BaSrHg2Sb2 (space group P-3m1, no. 164), at 4 GPa by SOGGA => DOS within ~0.2 eV of EF 0.347 states/eV per atom